DFT results

CH3NC on the (111) surface of rhodium
functional: rev-vdW-DF2
shortest interfacial C–Rh bond, adsorbate C to surface Rh: 2.04 Å
longest C–N bond in the adsorbed species: 1.44 Å
internal C-H bond length of the adsorbate: 1.10 Å